DFT results

When the Be–Mg pair (neutral atoms, isolated) (lowest-energy state found, with respect to the isolated atoms) is calculated with scalar-relativistic Hartree-Fock (remark: not checked against measurements), the interatomic potential energy U(r) at r = 0.6 Å is 102.9 eV, the interatomic potential energy U(r) at r = 0.7 Å is 63.34 eV, the interatomic potential energy U(r) at r = 0.8 Å is 41.26 eV, the interatomic potential energy U(r) at r = 0.9 Å is 28.50 eV, the interatomic potential energy U(r) at r = 1 Å is 20.73 eV and the interatomic potential energy U(r) at r = 1.1 Å is 15.69 eV.
We ran scalar-relativistic PBE0 on an isolated pair of neutral V and Bi atoms (lowest electronic state found, relative to the separate atoms) (remark: not checked against measurements) and found that its interatomic potential energy U(r) at r = 0.7 Å is 789.6 eV, its interatomic potential energy U(r) at r = 0.8 Å is 475.9 eV and its interatomic potential energy U(r) at r = 0.9 Å is 301.5 eV.